First-principles data

Ba3Sr2Cl10 (R-3m, No. 166)
functional: HSE06
calculated minimum direct band gap: 6.74 eV
density ρ: 3.34 g/cm3
decomposition energy (negative if stable): 5 meV per atom